According to DFT-r2SCAN, interstitial Zn (Zn_i) in germanium (at the measured lattice, charge +2) has a Bader charge of Ge (mean over 4 atoms 2.6 Å from the defect's centre) of -0.11 e, a Bader charge of Ge (mean over 6 atoms 2.9 Å from the defect's centre) of -0.04 e and a Bader charge of Ge (mean over 5 atoms 4.7 Å from the defect's centre) of 0.01 e.